First-principles data

| formula | space group | case | theory | remark | result | experiment |
|---|---|---|---|---|---|---|
| luzonite Ga0.75Al0.25As | P-43m | Zn_{Ga} center, an ordered alloy | r2SCAN with HSE06 band edges + a hydrogenic model with r2SCAN's band mass | this method missed its lab check | (-/0) defect level above the top of the valence band 0.04 eV; (-/0) defect level below the bottom of the conduction band 1.63 eV | - |
| ferroelectric LiTaO3 | - | Ag_{i} center | r2SCAN with HSE06 band edges | a lower state may be missing; less sure for a partly filled d or f shell; a charge may not be stable; the host's gap is unsure; the guest may have taken a host atom's site | (2+/3+) defect level above the top of the valence band 1.65 eV; (2+/3+) defect level below the bottom of the conduction band 3.79 eV; (+/2+) defect level above the top of the valence band 1.81 eV; (+/2+) defect level below the bottom of the conduction band 3.62 eV | - |
| 4H-SiC | - | P_{C}-C_{i} complex, on the hexagonal site of C, net spin 1 μB at charge 0 and 0 μB at charge -1 | r²SCAN | this method missed its lab check | (-/0) defect level above the top of the valence band 1.92 eV; (-/0) defect level below the bottom of the conduction band 0.69 eV | - |
| wurtzite AlN | P63mc | B on Al's site next to Sc on Al's site, in its lowest form at each charge | r²SCAN | its two charges lie on unlike sites or axes; not checked against measurements | (0/+) defect level above the top of the valence band 0.38 eV; rate of change with pressure of ET − EV for the (+1/0) level -37 meV/GPa; pressure coefficient of EC − ε(+1/0) 79 meV/GPa | - |
| rhombohedral LaAlO3 | - | Ca_{La}-Hf_{Al} complex, in its lowest form at each charge | DD-r2SCAN | not checked against measurements | (0/+) defect level above the top of the valence band 0.59 eV | - |
| C | Fd-3m | Se_{C} center, net spin 0 μB at charge 0 and 1 μB at charge -1, in a metastable form at charge 0 | HISS | this method missed its lab check | (-/0) defect level above the top of the valence band 5.84 eV; (-/0) defect level below the bottom of the conduction band 0.18 eV | - |
| cubic BAs | F-43m | As on B's site next to Si on B's site, in its lowest form at each charge | DD-r2SCAN | the pair may not be bound; not checked against measurements | (0/+) defect level above the top of the valence band 1.36 eV; rate of change with pressure of ET − EV for the (+1/0) level -10 meV/GPa; pressure coefficient of EC − ε(+1/0) 4 meV/GPa | - |
| ordered Mg0.5Zn0.5O | Pmc21 | Ba_{Zn} center, an ordered alloy | DD-RSH-CAM | the host's gap may be too wide | (0/+) defect level above the top of the valence band 1.72 eV; (0/+) defect level below the bottom of the conduction band 4.01 eV | - |
| cubic Y2O3 | - | F_{O} center, net spin 1 μB at charge 0 and 0 μB at charge -1, in a metastable form at charge -1 | HISS | the host itself traps this carrier about as well; this method missed its lab check | (-/0) defect level above the top of the valence band 6.28 eV; (-/0) defect level below the bottom of the conduction band 0.14 eV | - |
| ordered Hf0.5Zr0.5O2 | Pc | Sc_{Hf}-H_{i} complex, net spin 1 μB at charge -1 and 0 μB at charge -2 | r²SCAN | one charge is never the lowest (negative U); this method missed its lab check | (2-/-) defect level above the top of the valence band 2.24 eV; (2-/-) defect level below the bottom of the conduction band 2.23 eV | - |
| quartz (SiO2) | P3221 | Al_{Si}-Cu_{i} complex, in its lowest form at each charge | r²SCAN | not checked against measurements | (0/+) defect level above the top of the valence band 1.85 eV; rate of change with pressure of ET − EV for the (+1/0) level 35 meV/GPa; pressure coefficient of EC − ε(+1/0) 58 meV/GPa | - |
| beta-Ga2O3 | C2/m | S on O's site next to Zn on Ga's site, in its lowest form at each charge | r²SCAN | its two charges lie on unlike sites or axes; not checked against measurements | (-/+) defect level above the top of the valence band 1.06 eV; rate of change with pressure of ET − EV for the (+1/-1) level 4 meV/GPa; pressure coefficient of EC − ε(+1/-1) 41 meV/GPa | - |
| zinc-blende GaSb | F-43m | vacancy of Ga, net spin 2 μB at charge -1 and 1 μB at charge -2 | DD-r2SCAN | the spin is unsure; depends on the cell's size | (2-/-) defect level above the top of the valence band 0.32 eV; (2-/-) defect level below the bottom of the conduction band 0.39 eV | - |
| monoclinic ZrO2 | P21/c | Cu_{Zr} center, net spin 1 μB at charge 0 and 0 μB at charge -1 | r²SCAN | the spin is unsure; this method missed its lab check | (-/0) defect level above the top of the valence band 0.40 eV; (-/0) defect level below the bottom of the conduction band 3.76 eV | - |
| cubic Sc2O3 | Ia-3 | vacancy of Sc, on the Sc site with 6 O neighbours at a mean 2.12 Å, net spin 0 μB at charge +1 and 1 μB at charge 0 | DD-r2SCAN | the spin is unsure; may be a broken-symmetry spin state | (0/+) defect level above the top of the valence band 1.49 eV; (0/+) defect level below the bottom of the conduction band 5.22 eV | - |
| alpha-Al2O3 | R-3c | Mg on Al's site next to interstitial H, net spin 2 μB at charge +2 and 1 μB at charge +1 | DD-r2SCAN | it has rearranged away from the named sites; one charge is never the lowest (negative U) | (+/2+) defect level above the top of the valence band 1.56 eV; (+/2+) defect level below the bottom of the conduction band 8.59 eV | - |
| one excess Ta atom in methyl-terminated silicate glass (SiCOH) having 2 methyl groups per 3 Si atoms | - | mean over cells' lowest sites | DD-PBE0 on r2SCAN geometries | not checked against measurements; the glass is a bond-switching model | (+/2+) defect level above the top of the valence band 4.21 eV; (0/+) defect level above the top of the valence band 5.68 eV | - |
| ordered Mg0.5Zn0.5Se | P-4m2 | Y_{Mg} center, an ordered alloy | DD-RSH-CAM | a charge may not be stable; the carriers may be the host's own; this method missed its lab check | (-/+) defect level above the top of the valence band 3.69 eV; (-/+) defect level below the bottom of the conduction band 0.06 eV | - |
| monoclinic HfO2 | P21/c | Sn on Hf's site next to Ta on Hf's site, in its lowest form at each charge | DD-r2SCAN | its two charges lie on unlike sites or axes; not checked against measurements | (-/+) defect level above the top of the valence band 4.96 eV; rate of change with pressure of ET − EV for the (+1/-1) level 49 meV/GPa; pressure coefficient of EC − ε(+1/-1) -41 meV/GPa | - |
| ordered Mg0.25Zn0.75Se | P-43m | Zr_{Mg} center, an ordered alloy | r2SCAN with HSE06 band edges | less sure for a partly filled d or f shell; the host's gap may be too narrow | (+/2+) defect level above the top of the valence band 1.57 eV; (+/2+) defect level below the bottom of the conduction band 1.07 eV; (0/+) defect level above the top of the valence band 2.37 eV; (0/+) defect level below the bottom of the conduction band 0.27 eV | - |
| ordered In0.25Al0.75As | P-43m | Pt_{In} center, an ordered alloy | HSE06 | spin-orbit coupling matters here, and is left out; less sure for a partly filled d or f shell | (0/+) defect level above the top of the valence band 0.49 eV; (0/+) defect level below the bottom of the conduction band 1.66 eV; (-/0) defect level above the top of the valence band 1.10 eV; (-/0) defect level below the bottom of the conduction band 1.05 eV; (2-/-) defect level above the top of the valence band 1.59 eV; (2-/-) defect level below the bottom of the conduction band 0.56 eV | - |
| sphalerite (ZnS) | - | Au_{Zn} center, in its lowest form at each charge | DD-r2SCAN | not checked against measurements | (-/0) defect level above the top of the valence band 1.23 eV; rate of change with pressure of ET − EV for the (0/-1) level -1 meV/GPa; pressure coefficient of EC − ε(0/-1) 63 meV/GPa | ZnS (phase not stated): defect level above the valence band 1200 meV (for Au, acceptor) |
| MgO | Fm-3m | Pd_{Mg} center, net spin 0 μB at charge +2 and 1 μB at charge +1 | DD-r2SCAN | - | (+/2+) defect level above the top of the valence band 2.51 eV; (+/2+) defect level below the bottom of the conduction band 6.12 eV | - |
| hexagonal La2O3 | - | Hf_{La}-Zr_{La} complex, in its lowest form at each charge | DD-r2SCAN | not checked against measurements | (-/0) defect level above the top of the valence band 5.46 eV; rate of change with pressure of ET − EV for the (0/-1) level -16 meV/GPa; pressure coefficient of EC − ε(0/-1) 19 meV/GPa | - |